Computed values

PBEsol predicts that CoCu2 [Fm-3m] has a lowest optical phonon at the zone centre (negative if imaginary) of 175.4 cm⁻¹. HSE06@PBE predicts that O5WZr [Pmn21] has a calculated band gap of 2.7 eV. SevenNet-l3i5+D3(BJ) (machine-learned potential) gives a sheet of VS2 (+3% biaxial strain in its plane) (remark: without LO-TO splitting) a highest zone-center phonon of 453 cm-1. When HfO2 (phase not stated) is measured, the band gap is 6.0 eV (gate dielectric). HSE06@PBE gives hafnium oxide (HfO2) [Pca21] a calculated band gap of 6.4 eV. r2SCAN+D3(BJ)-ATM predicts that Mo2N3Ta [P-6m2] has a volume of 10 Å³/atom. PBE gives WMoO6 [Amm2] (+1.12% shear strain between [010] and [001]) (remark: doubtful) a hole mass (harmonic mean over directions) of 1.644 m_e. PBEsol gives Au2CuSn3 [P-3m1] (-1% uniaxial deformation along [1-100]) a mean transverse strain of 0.348 %. PET-OMAD-S (machine-learned potential) predicts that NTaW [P3m1] has a bulk modulus of 304 GPa.